Formula; Symmetry; Method; Magnetic moment [μB/atom]
Li3Zr3TiNi4In3Pb; Cm; HSE06 hybrid DFT; 0.0